Calculated properties

cubic Li3Bi (space group Fm-3m, #225) / GGA-PBE / lowest optical phonon at the zone centre (negative if imaginary): 156.1 cm⁻¹